Computed values

formula; symmetry; case; method; remark; result
Fe4Ni; R-3m; -; BEEF-vdW; -; theoretical bandgap 0.00 eV
alpha′-Ga2S3; Cc; Cd_{Ga} (site 2 of 2), 1-in-12 replacement; r²SCAN+rVV10; -; substitutional energy 1.48 eV
SrHgSn; Cmc21; neutral C interstitial, 24-atom cell; GGA-PBEsol; doubtful: the cells may differ in a second way, such as a distortion that only some of them made, so their differences needn't come from the stated change; density of states N(E) averaged over approximately EF ± 0.4 eV 0.343 states/eV per atom
CsZn4As3; P4/mmm; Ra substituting for Cs, 1 in 4; GGA-PBEsol; -; density of states N(E) averaged over approximately EF ± 0.4 eV 0.098 states/eV per atom
L12 CrPt3; -; Ta_{Cr}, 1-in-8 replacement; GGA-PBEsol; -; substitutional energy -2.10 eV
Ti4Cu3O12; Im-3; W substituting for Ti, 1 in 8; GGA-PBEsol; -; density of states N(E) averaged over approximately EF ± 0.4 eV 0.342 states/eV per atom
BaCa2P2(10-11); P-3m1; 3.6 Å slab; optB88-vdW; -; ionization potential (IP) 3.23 eV
Ba8Sb4OH2; I4/mmm; V_{Ba}^0 (next to 4 H), 30-atom supercell, referenced to the pure elements; LAK; doubtful: it includes the strain energy of another functional's geometry; defect formation enthalpy ΔHf 3.35 eV
Pd2CuAs; Fm-3m; neutral Cu-on-As antisite, 32-atom cell; HSE; -; density of states N(E) averaged over approximately EF ± 0.4 eV 0.319 states/eV per atom
CaHgBr2; R-3m; (11-20) surface, 18.7 Å film; DFT-LDA; doubtful: it includes the strain energy of another functional's geometry; surface energy γ 0.22 J/m^2
Sc4Zr5; I4/mmm; (100) surface, 9.5 Å film; GGA-PBEsol; -; theoretical bandgap 0.00 eV
Ba3Zn4Ga2; C2/m; V_{Zn}^0 (next to 2 Ga and 1 Zn), 27-atom simulation cell; r²SCAN; -; density of states N(E) averaged over approximately EF ± 0.4 eV 0.800 states/eV per atom
NiVO4(110); C2/c; 13.6 Å slab; r²SCAN; doubtful: the run may have ended in a false, metastable or unconverged electronic or spin state; total magnetic moment per atom 0.22 μB per atom
V12Pt3As; Pmmm; -; GGA-PBEsol; doubtful: the average over energy may be far from the value at the Fermi level itself, and can even change the other way; density of states N(E) averaged over approximately EF ± 0.4 eV 1.121 states/eV per atom
Y2Ir3Rh; R-3m; V_{Ir}^0, 24-atom supercell, referenced to the pure elements; DFT-LDA; doubtful: it includes the strain energy of another functional's geometry; defect formation enthalpy ΔHf 2.93 eV
LaIrSn3; -; (100)-oriented film, ~10 Å thick, indexed on the ordered crystal's axes, outermost Sn replaced by Ge; GGA-PBEsol; -; density of states N(E) averaged over approximately EF ± 0.2 eV 0.548 states/eV per atom
Na3AuCo4O8; Imm2; -; HSE; -; average bond length from Na to its 2 closest atoms 2.252 Å
Mg2Hg4Se3Te3; P1; Cd_{Hg} (site 3 of 4), 1-in-12 replacement; r²SCAN50; -; "theoretical largest Eg near the Fermi energy 2.927 eV; theoretical gap between the highest occupied and lowest unoccupied levels 2.927 eV"
Cu2SnBr6; -; isolated sheet; HSE; -; CBM depth below vacuum 5.21 eV
TiNbSe; P4/nmm; -; rVV10; -; atomic volume 19.2 Å^3/atom
Sr4Te3Se5; P1; -; r²SCAN; -; atomic volume 32.3 Å^3/atom
YNbSi; P4/nmm; -; GGA-PBEsol; -; frequency of the lowest Γ-point optical mode (negative values denote imaginary frequencies) 126.5 cm^-1
LaFeSn3; I4mm; -; GGA-PBEsol; -; "elastic constant C33 122.3 GPa; elastic constant C44 28.24 GPa; VRH Poisson's ratio 0.303; longitudinal acoustic velocity (polycrystalline average) 4.103 km/s; aggregate shear-wave velocity VS 2.182 km/s; Debye characteristic temperature from elastic data 254.3 K"
ScSeCl; Pmmn; -; rVV10; doubtful; hole effective mass (harmonic mean over directions) 0.543 m_e
SC16 GaAs; -; Ir_{Ga}, 1-in-16 replacement; r²SCAN; -; "lattice parameter a 6.933 Å; average distance from the dopant site to its 4 nearest neighbors 2.424 Å; ΔV_atom/V_atom -1.347 %"
NbAsO5; P4/n; -; GGA-PBEsol; -; "theoretical largest Eg near the Fermi energy 3.069 eV; theoretical gap between the highest occupied and lowest unoccupied levels 3.069 eV"
CoMoP2; P6_3/mmc; Co_{P}^0, 32-atom simulation cell; GGA-PBEsol; -; "density of states N(E) averaged over approximately EF ± 0.4 eV 0.491 states/eV per atom; spin polarisation of the electronic states near the Fermi level -13.46 %; total magnetic moment per cell 2.461 Bohr magnetons; maximum spin magnetic moment on a single atom 1.654 Bohr magnetons"
Mg3Y2Si3N8; Pm; V_{Mg}^0 (site 2 of 2), 32-atom supercell, referenced to the pure elements; GGA-PBEsol; -; defect formation enthalpy ΔHf 5.00 eV
perovskite CaRuO3(001); -; 5.3 Å slab; r²SCAN+rVV10; -; "density of states N(E) averaged over approximately EF ± 0.2 eV 0.260 states/eV per atom; spin polarisation of the electronic states near the Fermi level -99.97 %"
Bi3TeSe3; P21/m; -; r²SCAN+SOC; -; density of states N(E) averaged over approximately EF ± 0.4 eV 0.306 states/eV per atom
In3Ga2As4Sb(11-20); R3m; 4.2 Å slab; r²SCAN; -; ionization potential (IP) 5.36 eV
NbSe2I2; C2/m; sheet, 2 layers; r²SCAN+D3(BJ); -; ionization potential (IP) 5.38 eV